{"formula": "V_O near the interface of amorphous Al2O3 deposited on monolayer WSe2", "case": "4.8 Å into the amorphous Al2O3 from interface 1, at a site bonded to 3 Al", "xc": "HISS", "remark": "one site in one model; shallow levels aren't counted; includes a wider rearrangement of the stack; a lower structure may be missing", "thermodynamically stable charge state for a Fermi energy at the VBM of single-layer WSe2 [e]": 2, "stable charge state with the Fermi level at the conduction band minimum of monolayer WSe2 [e]": 0.00}